{"compound": "In-Ga-Zn oxide (amorphous, 3:2:1 metal atomic ratio)", "system": "In atom (with a share of the trapped electrons; neighbours O at 2.14, 2.17, 2.21 and 2.37 Å; nearest metal Ga at 2.63 Å; 2.1 Å from the defect) at an O vacancy holding one H (charge -1; as H on metal; the missing O was bonded to 2 In, 1 Ga and 1 Zn; nearest metals Ga at 1.6 Å, In at 2.1 Å, In at 2.2 Å, Zn at 2.9 Å and Zn at 3.0 Å)", "method": "HSE06 ΔSCF on r2SCAN geometries", "remark": "not checked against measurements; a learned potential made the glass; it may ionize in a larger cell; metals trap two of the electrons, and in HSE06 such forms are almost never as stable as charge +1; without the cell's charged background, about 0.2 eV higher per unit of positive charge", "ΔE_B(In 3d) with respect to the pristine-film In average [eV]": -0.67}
{"compound": "amorphous indium-gallium oxide (2:1 In:Ga)", "system": "In atom (neighbours O at 2.06, 2.08, 2.10, 2.18 and 2.18 Å; nearest metal Ga at 3.01 Å; 3.03 Å from the defect) at interstitial H (charge +1; as a hydroxyl; nearest metals In at 2.5 Å, In at 2.6 Å, In at 2.8 Å, Ga at 2.9 Å and In at 3.0 Å)", "method": "LAK ΔSCF on r2SCAN geometries", "remark": "not checked against measurements; a learned potential made the glass; includes a lasting rearrangement of the glass; without the cell's charged background, about 0.2 eV higher per unit of positive charge", "ΔE_B(In 3d) with respect to the pristine-film In average [eV]": -0.24}
{"compound": "zinc-blende InP", "space_group": "F-43m", "system": "N on P's site next to interstitial H, charge +1, atom: In with 1 N at 2.25 Å and 3 P at 2.54 to 2.58 Å, 2.3 Å from the defect", "method": "PBEsol ΔSCF on r2SCAN geometries", "remark": "such values missed their lab check, which had only other elements; one k-point can split like atoms by about 0.3 eV", "In 3d binding energy shift with respect to the pristine bulk [eV]": 0.37}
{"compound": "amorphous indium-zinc oxide (5:1 In:Zn)", "system": "In atom (with a share of the trapped electrons; neighbours O at 2.09, 2.11 and 2.15 Å; nearest metal In at 2.78 Å; 4.36 Å from the defect) at interstitial H (charge -1; as a hydroxyl; nearest metals Zn at 2.2 Å, In at 2.3 Å, In at 2.6 Å, In at 2.8 Å and In at 3.4 Å)", "method": "HSE06 ΔSCF on r2SCAN geometries", "remark": "not checked against measurements; a learned potential made the glass; it may ionize in a larger cell; metals trap two of the electrons, and in HSE06 such forms are almost never as stable as charge +1; without the cell's charged background, about 0.2 eV higher per unit of positive charge", "ΔE_B(In 3d) with respect to the pristine-film In average [eV]": -0.58}
{"compound": "amorphous indium-zinc oxide (1:1 In:Zn)", "system": "In atom (with a share of the trapped electrons; neighbours O at 2.08, 2.18 and 2.22 Å; nearest metal Zn at 2.97 Å; 5.04 Å from the defect) at an O vacancy holding one H (charge -1; as H on metal; the missing O was bonded to 1 In and 2 Zn; nearest metals Zn at 1.7 Å, Zn at 1.9 Å, In at 2.1 Å, Zn at 3.3 Å and Zn at 3.5 Å)", "method": "r2SCAN ΔSCF", "remark": "not checked against measurements; a learned potential made the glass; it may ionize in a larger cell; metals trap two of the electrons, and in HSE06 such forms are almost never as stable as charge +1; without the cell's charged background, about 0.2 eV higher per unit of positive charge", "ΔE_B(In 3d) with respect to the pristine-film In average [eV]": -0.86}
{"compound": "amorphous HfO2 film on amorphous InGaZnO4", "system": "In atom (bonded to 5 O at 2.03 to 2.26 Å; 3.2 Å from the defect's centre; 0.2 Å into the amorphous InGaZnO4 from the interface) at an O vacancy (charge +2; 1.9 Å into the amorphous HfO2 from the interface) in a stack", "method": "PBEsol ΔSCF on HSE06 geometries", "remark": "atoms' shifts narrowly missed their lab check; one small model of the interface; includes a wider rearrangement of the stack; atoms move off their sites; the defect has rebonded away from its first site", "In 3d binding energy shift relative to the average inside the defect-free amorphous InGaZnO4 [eV]": 0.30, "In 3d binding energy shift due to initial-state effects, relative to the line averaged over the interior of the amorphous InGaZnO4 before the defect is introduced [eV]": 0.33, "final-state shift ΔE_FS(In 3d) vs. the mean line inside a-InGaZnO4 without the defect [eV]": -0.03}
{"compound": "amorphous indium-zinc oxide (2:1 In:Zn)", "system": "In atom (neighbours O at 2.03, 2.07, 2.15, 2.21 and 2.33 Å; nearest metal In at 3.10 Å; 2.47 Å from the defect) at an O vacancy (charge +2; the missing O was bonded to 3 In; nearest metals In at 1.9 Å, In at 2.2 Å, In at 2.5 Å, In at 3.0 Å and In at 3.2 Å)", "method": "r2SCAN ΔSCF", "remark": "not checked against measurements; a learned potential made the glass; without the cell's charged background, about 0.2 eV higher per unit of positive charge", "ΔE_B(In 3d) with respect to the pristine-film In average [eV]": 0.26}
{"compound": "amorphous In-Ga-Zn oxide (In:Ga:Zn = 10:1:1)", "system": "In atom (with a share of the trapped electrons; neighbours O at 2.14, 2.15 and 2.26 Å; nearest metal In at 2.85 Å; 2.05 Å from the defect) at an O vacancy (charge 0; the missing O was bonded to 3 In and 1 Zn; nearest metals In at 2.1 Å, In at 2.1 Å, Zn at 2.6 Å, In at 2.9 Å and Zn at 3.7 Å)", "method": "LAK ΔSCF on r2SCAN geometries", "remark": "not checked against measurements; a learned potential made the glass", "ΔE_B(In 3d) with respect to the pristine-film In average [eV]": -0.01}
{"compound": "In-Ga-Zn oxide (amorphous, 2:1:2 metal atomic ratio)", "system": "In atom (neighbours O at 2.11, 2.13, 2.18, 2.20 and 2.24 Å; H at 1.90 Å; nearest metal Zn at 2.84 Å; 1.9 Å from the defect) at two interstitial H from a split H2 (charge 0; as one H on metal and a hydroxyl; the metals nearest to either H are In at 1.9 Å, Zn at 2.4 Å, Zn at 2.4 Å, Zn at 2.5 Å and Zn at 2.5 Å)", "method": "HSE06 ΔSCF on r2SCAN geometries", "remark": "not checked against measurements; a learned potential made the glass", "ΔE_B(In 3d) with respect to the pristine-film In average [eV]": -0.47}
{"compound": "amorphous In2O3", "system": "metal atom (of those within 4 Å) whose 1s level changes most at interstitial H (charge +1)", "method": "HSE06 ΔSCF on r2SCAN geometries", "remark": "not checked against measurements; a learned potential made the glass; without the cell's charged background, about 0.2 eV higher per unit of positive charge; some sites aren't minima in HSE06; some sites include a lasting rearrangement of the glass", "In 3d core-level shift (CLS) averaged over 29 In sites and referenced to the mean In binding energy in the defect-free film [eV]": 0.28, "minimum In 3d core-level binding-energy shift over 29 In sites (relative to the In mean in the defect-free film) [eV]": -0.14, "In 3d core-level binding energy shift relative to the In average in the defect-free film (maximum over 29 sites where the atom is In) [eV]": 0.93, "average In 3d binding energy shift of the 13 In atoms coordinated by 5 O, with respect to the In average in the defect-free film [eV]": 0.31, "average In 3d binding energy shift of the 14 In atoms coordinated by 6 O, with respect to the In average in the defect-free film [eV]": 0.20}
{"compound": "amorphous indium-gallium oxide (3:1 In:Ga)", "system": "In atom (with a share of the trapped electrons; neighbours O at 2.14, 2.22, 2.24, 2.24 and 2.26 Å; nearest metal Ga at 3.15 Å; 1.98 Å from the defect) at an O vacancy (charge 0; the missing O was bonded to 3 In and 1 Ga; nearest metals Ga at 1.6 Å, In at 2.0 Å, In at 2.3 Å, In at 2.7 Å and Ga at 3.4 Å)", "method": "HSE06 ΔSCF on r2SCAN geometries", "remark": "not checked against measurements; a learned potential made the glass; it may ionize in a larger cell", "ΔE_B(In 3d) with respect to the pristine-film In average [eV]": -0.34}
{"compound": "Al2O3 on the In-terminated (001) face of InP", "system": "In atom (bonded to 1 O at 2.07 Å and 2 P at 2.46 to 2.55 Å; 0.0 Å from the defect's centre; 0.9 Å into the InP from the interface) at an In dangling bond (backed by two P and one O) (charge +1; 0.9 Å into the InP from the interface) in a stack", "method": "HSE06 ΔSCF", "remark": "atoms' shifts narrowly missed their lab check; one small model of the interface; includes a wider rearrangement of the stack", "In 3d core-level shift relative to the mean binding energy inside defect-free InP [eV]": 1.08}